Simulation summary

Formula & Symmetry & Case & Method & Remark & Result \\
\hline
InBiTa$_{2}$O$_{8}$ & P$\bar{1}$ & (001) plane strained biaxially by +1.6% & PBEsol & - & lowest Γ-point phonon frequency excluding acoustic modes (imaginary reported as negative) 51.63 cm-1 \\
ordered Cd$_{0.5}$Hg$_{0.5}$S & R3m & - & r2SCAN & - & lowest Γ-point phonon frequency excluding acoustic modes (imaginary reported as negative) 20.44 cm-1 \\
Nb3Ir2NiZnAl2 & Amm2 & - & PBEsol & - & lowest Γ-point phonon frequency excluding acoustic modes (imaginary reported as negative) 100.8 cm-1; average distance an electron travels between collisions at 300 K 4.538 nm \\
Ga$_{3}$B$_{2}$P$_{3}$Sb$_{2}$ & R3m & (0001) plane strained biaxially by +0.5% & r2SCAN & - & lowest Γ-point phonon frequency excluding acoustic modes (imaginary reported as negative) 43.07 cm-1 \\
Zr4Fe2Ni2Bi3Sb & C2 & - & r2SCAN & - & lowest Γ-point phonon frequency excluding acoustic modes (imaginary reported as negative) 73.43 cm-1 \\
C15 NbCr$_{2}$ & - & - & PET-OMat-S (machine-learned potential) & - & lowest Γ-point phonon frequency excluding acoustic modes (imaginary reported as negative) 189.4 cm-1 \\
Ga$_{5}$Sb$_{3}$Se$_{3}$ & Pmm2 & - & r2SCAN & - & lowest Γ-point phonon frequency excluding acoustic modes (imaginary reported as negative) 38.83 cm-1; κ$_{l}$,avg (300 K) 6.930 W/mK; isotropic average of the lattice thermal conductivity tensor at 300 K in the absence of isotopic disorder 7.047 W/mK \\
Ag$_{2}$GaTlO$_{4}$ & P$\bar{3}$m1 & - & PET-MAD-S 1.6 (machine-learned potential) & - & lowest Γ-point phonon frequency excluding acoustic modes (imaginary reported as negative) 20.68 cm-1 \\
BaRh$_{3}$B$_{2}$ & P6/mmm & (0001) plane strained biaxially by +2% & PBEsol & - & lowest Γ-point phonon frequency excluding acoustic modes (imaginary reported as negative) 78.81 cm-1 \\
CaIrPd & Imma & - & PBEsol & - & lowest Γ-point phonon frequency excluding acoustic modes (imaginary reported as negative) 85.99 cm-1; electron-phonon coupling constant λ 0.311; average distance an electron travels between collisions at 300 K 9.132 nm \\
ZrSnO$_{4}$ & Cmmm & at a pressure of 4 GPa & PBEsol & - & lowest Γ-point phonon frequency excluding acoustic modes (imaginary reported as negative) 97.32 cm-1 \\
Cs2NaInH6 & Fm-3m & - & r2SCAN+D3(BJ) & - & lowest Γ-point phonon frequency excluding acoustic modes (imaginary reported as negative) 77.29 cm-1; mean clamped-ion dielectric constant 3.658; mean long-wavelength refractive index 1.913; linear birefringence (e-ray index minus o-ray index) 0.000 \\
Fe$_{3}$PdO & Pm$\bar{3}$m & in the unit cell of Fe$_{3}$PdN & PBEsol & - & lowest Γ-point phonon frequency excluding acoustic modes (imaginary reported as negative) 127.8 cm-1 \\
MoAs$_{2}$ & P$\bar{6}$m2 & in the unit cell of CrAs$_{2}$ & r2SCAN & - & lowest Γ-point phonon frequency excluding acoustic modes (imaginary reported as negative) 191.5 cm-1 \\
kesterite Cu$_{2}$ZnSnS$_{4}$ & - & (001) plane strained biaxially by +2.4% & PBEsol & - & lowest Γ-point phonon frequency excluding acoustic modes (imaginary reported as negative) 75.68 cm-1 \\
Ba4ZnCd & Cmmm & - & rev-vdW-DF2 & - & lowest Γ-point phonon frequency excluding acoustic modes (imaginary reported as negative) -88.38 cm-1 \\
BaCu$_{2}$O$_{2}$ & I4$_{1}$/amd & - & rigid-ion Morse (force field) & doubtful: it relaxed to a cell whose proportions differ from the given one's by over 8% & lowest Γ-point phonon frequency excluding acoustic modes (imaginary reported as negative) -38.67 cm-1 \\
SiC$_{2}$N$_{4}$ & Pn$\bar{3}$m & at a pressure of 1 GPa & r2SCAN & - & lowest Γ-point phonon frequency excluding acoustic modes (imaginary reported as negative) -98.82 cm-1; mean clamped-ion dielectric constant 2.476; mean long-wavelength refractive index 1.573; linear birefringence (e-ray index minus o-ray index) 0.000 \\
Au$_{6}$LiAg & Cmmm & ε_[010] = +0.75%, uniaxial & PBEsol & - & lowest Γ-point phonon frequency excluding acoustic modes (imaginary reported as negative) 54.15 cm-1 \\
AlGeP & P3m1 & - & r2SCAN & - & lowest Γ-point phonon frequency excluding acoustic modes (imaginary reported as negative) 75.76 cm-1; κ$_{l}$,avg (300 K) 46.35 W/mK; κ$_{lat}$ ⊥ c at 300 K 53.92 W/mK; c-axis component of the lattice thermal conductivity tensor at 300 K 31.23 W/mK; isotropic average of the lattice thermal conductivity tensor at 300 K in the absence of isotopic disorder 50.10 W/mK \\
LiYCl$_{4}$ & C2/m & - & vdW-DF-cx & - & lowest Γ-point phonon frequency excluding acoustic modes (imaginary reported as negative) 66.76 cm-1 \\
Hf$_{4}$N$_{3}$O & Cmmm & - & HSE06 & - & lowest Γ-point phonon frequency excluding acoustic modes (imaginary reported as negative) 116.5 cm-1 \\
Ti$_{3}$Se & Cmcm & - & PBEsol & - & lowest Γ-point phonon frequency excluding acoustic modes (imaginary reported as negative) 96.90 cm-1 \\
NbTaWMo & Pmmm & - & PET-MAD-S 1.6 (machine-learned potential) & - & lowest Γ-point phonon frequency excluding acoustic modes (imaginary reported as negative) 124.5 cm-1 \\